Relaxed structures from a DFT study of the Ga vacancy at the Ga core of the Lomer edge dislocation in GaAs (F-43m)

They can include metastable forms and reference structures, such as a clean host or a free molecule. Learned potentials proposed many of the starting structures, and made any amorphous part.

The defect in the dipole's cell (As280Ga279, charge +1), relaxed in r2SCAN:
559
Lattice="19.9079 -20.1493 -2.0116 19.9108 20.1493 1.9971 0 0 16.0337" pbc="T T T"
Ga 11.909 -1.16 -0.057
Ga 19.953 -18.003 -0.007
As 22.047 -16.566 -0.009
As 18.074 -16.515 -0.007
Ga 20.446 -12.256 -0.005
Ga 24.436 -12.279 -0.004
Ga 16.549 -12.151 -0.002
Ga 12.632 -11.985 -0.003
As 26.509 -10.872 -0.006
As 18.537 -10.765 -0.001
As 22.457 -10.817 -0.004
As 10.617 -10.676 -0.001
As 14.641 -10.688 0.002
Ga 12.605 -6.69 0
Ga 8.683 -6.633 -0.02
Ga 16.534 -6.598 0.009
Ga 20.399 -6.505 0.007
Ga 24.383 -6.462 -0.008
Ga 28.471 -6.37 -0.01
Ga 32.586 -6.374 -0.011
As 10.671 -5.295 -0.042
As 14.528 -5.277 0.043
As 6.747 -5.22 0.008
As 18.392 -5.08 0.024
As 22.325 -5.027 -0.007
As 26.36 -4.97 -0.01
As 34.7 -4.974 -0.011
As 30.529 -4.849 -0.011
Ga 9.467 -1.159 0.022
Ga 5.565 -0.804 0.006
Ga 15.663 -0.811 -0.05
Ga 1.544 -0.739 0.001
Ga 19.686 -0.746 -0.015
Ga 23.721 -0.696 -0.011
Ga 37.325 -0.699 -0.013
Ga 27.814 -0.619 -0.011
Ga 33.232 -0.62 -0.012
Ga 13.069 1.892 1.889
As 19.559 -19.405 1.997
Ga 18.293 -15.102 1.998
Ga 22.265 -15.144 1.996
As 20.333 -13.682 1.996
As 24.352 -13.739 1.995
As 16.476 -13.527 2
Ga 18.543 -9.376 2.005
Ga 22.466 -9.374 2.001
Ga 26.5 -9.381 1.994
Ga 30.528 -9.394 1.993
Ga 10.616 -9.336 2.005
Ga 14.629 -9.336 2.001
As 8.635 -7.978 1.992
As 12.621 -8.019 2.008
As 16.589 -7.952 2.014
As 20.482 -7.916 2.009
As 24.465 -7.923 1.995
As 28.514 -7.868 1.993
Ga 10.656 -3.985 1.987
Ga 6.869 -3.833 1.999
Ga 14.409 -3.849 2.002
Ga 18.167 -3.62 1.994
Ga 22.132 -3.593 1.994
Ga 26.22 -3.515 1.993
Ga 34.834 -3.518 1.992
Ga 30.526 -3.356 1.993
As 8.822 -2.48 1.989
As 12.478 -2.464 1.965
As 5.135 -2.2 2.004
As 16.118 -2.194 1.979
As 20.052 -2.143 1.994
As 24.058 -2.114 1.994
As 36.998 -2.117 1.99
As 28.223 -2.02 1.993
As 32.831 -2.022 1.992
Ga 8.204 1.937 2.005
Ga 4.062 2.106 2.005
Ga 17.181 2.087 1.986
Ga 21.19 2.145 1.993
Ga 25.125 2.206 1.995
Ga 35.923 2.203 1.99
Ga 28.79 2.682 1.994
Ga 32.257 2.679 1.992
As 10.616 3.114 1.982
As 6.247 3.475 2
As 14.994 3.459 1.979
As 19.094 3.579 1.992
As 23.066 3.639 1.996
As 26.767 3.932 1.994
As 34.28 3.928 1.992
As 30.524 4.277 1.993
Ga 8.596 7.736 2.008
Ga 12.63 7.719 1.998
Ga 16.701 7.846 1.992
Ga 20.697 7.889 1.992
Ga 24.598 8.009 1.997
Ga 28.512 8.167 1.994
As 10.618 9.25 2.002
As 14.63 9.262 1.998
As 18.683 9.325 1.996
As 22.608 9.392 1.995
As 26.509 9.475 2.001
Ga 24.654 13.586 1.997
Ga 16.769 13.679 2
Ga 20.781 13.672 2.001
As 18.832 15.122 1.999
As 22.799 15.114 2.001
Ga 19.953 -18.005 4
As 22.048 -16.567 4
As 18.074 -16.517 4.001
Ga 20.448 -12.262 3.999
Ga 24.439 -12.283 3.995
Ga 16.544 -12.149 4.002
Ga 12.629 -11.984 4.003
As 26.509 -10.872 3.994
As 18.538 -10.773 4.001
As 22.46 -10.823 3.998
As 10.611 -10.68 4.005
As 14.635 -10.684 4.003
Ga 12.607 -6.663 4.003
Ga 8.665 -6.641 4.004
Ga 16.507 -6.56 4.002
Ga 20.373 -6.475 4
Ga 24.377 -6.461 3.997
Ga 28.469 -6.37 3.996
Ga 32.586 -6.373 3.995
As 10.646 -5.315 4.003
As 6.753 -5.198 4.004
As 14.511 -5.213 4.003
As 18.358 -5.03 4.001
As 22.318 -5.023 3.999
As 26.356 -4.97 3.997
As 34.7 -4.973 3.995
As 30.528 -4.85 3.996
Ga 9.428 -1.212 4.004
Ga 11.865 -1.206 4.004
Ga 5.57 -0.802 4.006
Ga 15.681 -0.822 4.002
Ga 1.548 -0.739 4.007
Ga 19.691 -0.74 4.001
Ga 23.726 -0.697 3.999
Ga 37.327 -0.698 3.994
Ga 27.816 -0.619 3.998
Ga 33.233 -0.621 3.996
As 7.769 0.547 4.006
As 13.5 0.56 4.003
As 3.686 0.701 4.007
As 17.555 0.695 4.001
As 21.585 0.747 4
As 25.621 0.818 4
As 35.431 0.816 3.994
As 29.28 1.344 3.997
As 31.767 1.343 3.996
Ga 10.623 4.63 4.004
Ga 6.412 4.918 4.006
Ga 14.817 4.889 4.003
Ga 18.879 4.998 4.002
Ga 22.85 5.054 4.003
Ga 26.677 5.304 3.998
Ga 34.371 5.299 3.996
Ga 30.524 5.574 3.998
As 8.587 6.219 4.005
As 12.65 6.211 4.004
As 16.785 6.395 4.003
As 20.809 6.472 4.002
As 24.666 6.636 4.004
As 28.514 6.834 3.998
As 32.534 6.832 3.998
Ga 14.644 10.752 4.003
Ga 18.687 10.77 4.003
Ga 22.617 10.787 4.001
Ga 26.54 10.841 3.994
As 16.683 12.217 4.003
As 20.675 12.245 4.002
As 24.574 12.222 4.003
As 12.636 12.277 4.004
Ga 22.993 16.533 4.001
Ga 19.018 16.555 4.002
As 21.103 18.005 4.001
As 19.558 -19.405 6.005
Ga 18.29 -15.101 6.004
Ga 22.257 -15.142 6.002
As 20.327 -13.68 6.004
As 24.341 -13.731 6.001
As 16.473 -13.527 6.005
Ga 18.543 -9.376 5.997
Ga 22.466 -9.374 5.996
Ga 26.498 -9.378 5.996
Ga 30.526 -9.39 5.998
Ga 10.617 -9.335 6.004
Ga 14.629 -9.336 6.004
As 8.637 -7.977 6.018
As 12.621 -8.018 5.999
As 16.589 -7.952 5.99
As 20.482 -7.916 5.991
As 24.463 -7.922 5.999
As 28.513 -7.866 5.999
Ga 10.656 -3.985 6.02
Ga 6.869 -3.834 6.01
Ga 14.41 -3.85 6.005
Ga 18.168 -3.62 6.008
Ga 22.132 -3.595 6.005
Ga 26.221 -3.515 6.002
Ga 34.834 -3.519 5.999
Ga 30.526 -3.357 6
As 8.822 -2.48 6.019
As 12.478 -2.465 6.043
As 5.134 -2.2 6.008
As 16.119 -2.194 6.025
As 20.053 -2.144 6.007
As 24.058 -2.114 6.004
As 36.998 -2.117 5.998
As 28.223 -2.02 6.002
As 32.831 -2.023 6
Ga 8.204 1.937 6.007
Ga 4.062 2.106 6.01
Ga 17.181 2.087 6.017
Ga 21.189 2.143 6.008
Ga 25.126 2.205 6.005
Ga 35.923 2.202 5.998
Ga 28.79 2.68 6.002
Ga 32.257 2.678 6.001
As 10.617 3.114 6.027
As 6.247 3.474 6.011
As 14.994 3.459 6.027
As 19.094 3.579 6.011
As 23.065 3.637 6.007
As 26.767 3.932 6.003
As 34.28 3.927 6
As 30.524 4.275 6.001
Ga 8.596 7.736 6.002
Ga 12.631 7.72 6.01
Ga 16.702 7.846 6.014
Ga 20.699 7.89 6.011
Ga 24.607 8.022 6.005
Ga 28.507 8.166 6.003
As 10.618 9.25 6.007
As 14.631 9.262 6.009
As 18.684 9.325 6.01
As 22.61 9.394 6.007
As 26.519 9.495 6.004
Ga 24.664 13.603 6.002
Ga 16.77 13.68 6.006
Ga 20.783 13.676 6.002
As 18.832 15.123 6.005
As 22.799 15.119 6.003
Ga 13.069 1.892 6.118
Ga 19.944 -18.004 8.008
As 22.035 -16.562 8.008
As 18.068 -16.515 8.009
Ga 20.443 -12.256 8.006
Ga 24.43 -12.276 8.003
Ga 16.548 -12.151 8.007
Ga 12.631 -11.984 8.009
As 26.498 -10.859 8
As 18.535 -10.764 8.005
As 22.453 -10.814 8.003
As 10.617 -10.676 8.009
As 14.64 -10.688 8.003
Ga 12.605 -6.69 8.007
Ga 8.684 -6.632 8.03
Ga 16.535 -6.599 7.995
Ga 20.399 -6.505 7.994
Ga 24.384 -6.464 8.005
Ga 28.471 -6.37 8.004
Ga 32.585 -6.373 8.004
As 10.672 -5.295 8.05
As 14.529 -5.277 7.964
As 6.749 -5.218 8.003
As 18.392 -5.08 7.979
As 22.325 -5.029 8.007
As 26.359 -4.97 8.006
As 34.699 -4.973 8.003
As 30.528 -4.849 8.005
Ga 9.468 -1.159 7.986
Ga 5.565 -0.805 8.007
Ga 1.545 -0.741 8.015
Ga 19.686 -0.747 8.016
Ga 23.721 -0.697 8.009
Ga 37.325 -0.7 8.003
Ga 27.814 -0.62 8.007
Ga 33.232 -0.622 8.004
As 7.763 0.552 8.017
As 3.684 0.701 8.015
As 17.547 0.693 8.028
As 21.577 0.745 8.015
As 25.617 0.818 8.01
As 35.43 0.815 8.002
As 29.278 1.343 8.006
As 31.765 1.341 8.005
Ga 10.589 4.67 8.006
Ga 6.397 4.931 8.007
Ga 14.799 4.887 8.04
Ga 18.863 4.985 8.028
Ga 22.843 5.052 8.011
Ga 26.673 5.303 8.008
Ga 34.369 5.299 8.005
Ga 30.521 5.574 8.005
As 8.564 6.245 8.01
As 12.638 6.22 8.02
As 16.775 6.394 8.027
As 20.797 6.462 8.018
As 24.662 6.633 8.005
As 28.511 6.834 8.007
As 32.532 6.832 8.004
Ga 14.643 10.758 8.01
Ga 18.694 10.785 8.005
Ga 22.622 10.794 8.006
Ga 26.542 10.843 8.011
As 16.683 12.221 8.009
As 24.579 12.227 8.003
As 12.634 12.281 8.01
As 20.681 12.254 8.006
Ga 22.993 16.531 8.007
Ga 19.018 16.554 8.009
As 21.103 18.004 8.008
Ga 11.91 -1.161 8.064
Ga 15.663 -0.812 8.054
As 13.5 0.624 8.292
As 8.845 -2.54 9.945
As 19.548 -19.403 10.014
Ga 18.288 -15.099 10.013
Ga 22.251 -15.138 10.012
As 20.323 -13.674 10.012
As 24.331 -13.724 10.011
As 16.473 -13.523 10.014
Ga 14.643 -9.351 10.009
Ga 18.547 -9.378 10.011
Ga 22.467 -9.376 10.009
Ga 26.5 -9.378 10.01
Ga 30.524 -9.388 10.009
Ga 10.625 -9.342 10.018
As 8.621 -8.016 10.007
As 12.638 -8.034 10.008
As 16.595 -7.954 10.007
As 20.486 -7.917 10.007
As 24.465 -7.923 10.01
As 28.512 -7.864 10.01
Ga 14.496 -3.954 9.964
Ga 6.84 -3.879 10.013
Ga 18.245 -3.711 9.991
Ga 22.142 -3.6 10.015
Ga 26.223 -3.517 10.012
Ga 34.834 -3.52 10.008
Ga 30.527 -3.358 10.01
As 16.219 -2.323 9.954
As 5.137 -2.209 10.01
As 20.059 -2.156 10.018
As 24.06 -2.115 10.013
As 36.998 -2.118 10.007
As 28.222 -2.02 10.012
As 32.831 -2.024 10.009
Ga 8.184 1.99 9.979
Ga 4.047 2.112 10.012
Ga 21.165 2.143 10.021
Ga 25.113 2.205 10.013
Ga 35.918 2.202 10.007
Ga 28.784 2.681 10.009
Ga 32.251 2.677 10.01
As 10.517 3.196 10.041
As 6.218 3.494 10.016
As 19.053 3.551 10.037
As 23.05 3.633 10.016
As 26.759 3.93 10.012
As 34.275 3.927 10.009
As 30.519 4.276 10.01
Ga 12.624 7.729 10.024
Ga 8.583 7.762 10.005
Ga 16.713 7.882 10.008
Ga 20.702 7.9 10.013
Ga 24.601 8.012 10.008
Ga 28.512 8.168 10.009
As 10.614 9.261 10.015
As 14.628 9.272 10.015
As 18.695 9.346 10.01
As 22.614 9.399 10.01
As 26.511 9.478 10.004
Ga 24.655 13.589 10.011
Ga 16.769 13.681 10.014
Ga 20.781 13.674 10.012
As 18.832 15.123 10.013
As 22.799 15.115 10.009
Ga 10.699 -4.016 10.118
As 12.576 -2.53 10.057
Ga 17.114 2.068 10.051
As 14.952 3.461 10.071
Ga 12.899 2.03 10.572
Ga 19.944 -18.003 12.019
As 22.035 -16.56 12.017
As 18.068 -16.513 12.018
Ga 20.444 -12.256 12.018
Ga 24.431 -12.276 12.019
Ga 16.549 -12.15 12.019
Ga 12.635 -11.985 12.02
As 26.498 -10.859 12.02
As 18.536 -10.764 12.019
As 22.454 -10.814 12.017
As 10.618 -10.681 12.021
As 14.642 -10.685 12.019
Ga 8.626 -6.704 12.022
Ga 12.658 -6.713 12.02
Ga 16.534 -6.603 12.019
Ga 20.402 -6.509 12.017
Ga 24.387 -6.468 12.017
Ga 28.472 -6.371 12.016
Ga 32.585 -6.374 12.014
As 10.643 -5.434 12.021
As 14.549 -5.251 12.02
As 6.743 -5.226 12.022
As 18.395 -5.085 12.018
As 22.33 -5.034 12.017
As 26.361 -4.972 12.016
As 34.699 -4.974 12.014
As 30.529 -4.85 12.015
Ga 8.809 -1.415 12.022
Ga 15.572 -1.199 12.019
As 12.946 -1.066 12.021
Ga 5.489 -0.822 12.024
Ga 19.584 -0.759 12.017
Ga 1.527 -0.745 12.025
Ga 23.689 -0.701 12.016
Ga 37.319 -0.7 12.012
Ga 27.803 -0.619 12.015
Ga 33.229 -0.621 12.013
As 17.318 0.577 12.018
As 3.651 0.717 12.025
As 7.693 0.653 12.023
As 21.508 0.724 12.016
As 25.592 0.814 12.017
As 35.426 0.816 12.011
As 29.27 1.345 12.015
As 31.759 1.339 12.014
Ga 10.516 4.732 12.021
Ga 6.385 4.939 12.022
Ga 14.872 4.963 12.02
Ga 18.877 5.008 12.018
Ga 22.848 5.056 12.016
Ga 26.676 5.304 12.014
Ga 34.369 5.301 12.012
Ga 30.523 5.575 12.014
As 12.639 6.224 12.021
As 8.529 6.29 12.021
As 16.817 6.455 12.019
As 20.81 6.475 12.017
As 24.665 6.635 12.014
As 28.514 6.835 12.014
As 32.534 6.834 12.012
Ga 14.643 10.76 12.02
Ga 18.69 10.785 12.019
Ga 22.615 10.789 12.016
Ga 26.523 10.817 12.009
As 16.682 12.223 12.02
As 24.574 12.219 12.014
As 12.633 12.281 12.021
As 20.678 12.252 12.017
Ga 22.988 16.521 12.015
Ga 19.017 16.551 12.018
As 21.104 18.002 12.016
Ga 12.899 2.031 13.47
Ga 10.698 -4.017 13.924
As 19.558 -19.404 14.022
Ga 18.29 -15.099 14.023
Ga 22.256 -15.139 14.023
As 20.327 -13.675 14.023
As 24.339 -13.728 14.023
As 16.474 -13.524 14.025
Ga 14.643 -9.351 14.03
Ga 18.548 -9.378 14.027
Ga 22.468 -9.376 14.025
Ga 26.5 -9.379 14.026
Ga 30.527 -9.391 14.021
Ga 10.625 -9.343 14.024
As 8.621 -8.017 14.037
As 12.639 -8.034 14.032
As 16.595 -7.955 14.031
As 20.487 -7.918 14.029
As 24.466 -7.924 14.024
As 28.514 -7.867 14.021
Ga 6.839 -3.88 14.033
Ga 18.245 -3.71 14.045
Ga 22.141 -3.599 14.018
Ga 26.223 -3.516 14.019
Ga 34.834 -3.52 14.018
Ga 30.527 -3.358 14.018
As 12.575 -2.53 13.984
As 5.137 -2.209 14.037
As 20.059 -2.155 14.017
As 24.059 -2.115 14.02
As 36.998 -2.118 14.017
As 28.222 -2.019 14.018
As 32.831 -2.023 14.018
Ga 4.047 2.113 14.036
Ga 17.114 2.07 13.985
Ga 21.165 2.143 14.012
Ga 25.114 2.206 14.02
Ga 35.918 2.204 14.015
Ga 28.784 2.682 14.019
Ga 32.252 2.679 14.016
As 10.516 3.196 14.001
As 6.217 3.496 14.029
As 14.952 3.461 13.969
As 19.054 3.551 14
As 23.05 3.632 14.017
As 26.759 3.931 14.018
As 34.276 3.929 14.016
As 30.52 4.277 14.018
Ga 12.624 7.729 14.017
Ga 8.583 7.763 14.037
Ga 16.713 7.881 14.03
Ga 20.701 7.898 14.022
Ga 24.601 8.011 14.02
Ga 28.51 8.166 14.019
As 10.614 9.261 14.027
As 14.628 9.272 14.025
As 18.695 9.345 14.028
As 22.613 9.396 14.021
As 26.511 9.479 14.02
Ga 24.645 13.583 14.02
Ga 16.768 13.68 14.025
Ga 20.777 13.672 14.023
As 18.83 15.123 14.023
As 22.795 15.114 14.022
Ga 14.495 -3.954 14.076
As 8.843 -2.542 14.098
As 16.219 -2.323 14.085
Ga 8.183 1.991 14.067
As 13.5 0.624 15.748
As 7.763 0.552 16.029
As 3.684 0.701 16.033
As 17.547 0.694 16.007
As 21.578 0.746 16.02
As 25.617 0.819 16.023
As 35.43 0.816 16.02
As 29.278 1.344 16.023
As 31.765 1.343 16.021
Ga 10.589 4.67 16.035
Ga 6.396 4.933 16.039
Ga 14.799 4.888 16
Ga 18.863 4.985 16.008
Ga 22.843 5.051 16.021
Ga 26.674 5.304 16.023
Ga 34.37 5.301 16.021
Ga 30.523 5.575 16.022
As 8.563 6.245 16.033
As 12.637 6.22 16.021
As 16.774 6.395 16.012
As 20.797 6.462 16.018
As 24.661 6.632 16.023
As 28.512 6.835 16.024
As 32.534 6.834 16.022
Ga 14.642 10.758 16.03
Ga 18.692 10.783 16.032
Ga 22.615 10.788 16.026
Ga 26.523 10.816 16.031
As 16.682 12.221 16.03
As 24.573 12.219 16.027
As 12.634 12.28 16.031
As 20.678 12.252 16.03
Ga 22.988 16.52 16.029
Ga 19.017 16.551 16.029
As 21.104 18.002 16.028
